Calculated properties

| compound | symmetry | system | functional | remark | result |
|---|---|---|---|---|---|
| tetragonal Sr5Mg | P4/mmm | - | HSE06 hybrid DFT | doubtful: it includes the strain energy of another functional's geometry | E_f -0.01 eV/atom |
| monoclinic InGa2BN4 | Pm | - | r2SCAN meta-GGA | without LO-TO splitting | highest optical phonon frequency at Γ 920 1/cm |
| Ag2Zn2AlGaTe6 | P1 | at 3 GPa | GGA-PBEsol | - | V/N 27.7 Å^3/atom |
| orthorhombic LaEuPd6Au4 | Immm | - | r2SCAN meta-GGA | without LO-TO splitting | highest optical phonon frequency at Γ 234 1/cm |